First-principles data

crystal & space group & theory & volume [Å³/atom] \\
\hline
GaHg & P213 & PBE & 23.3 \\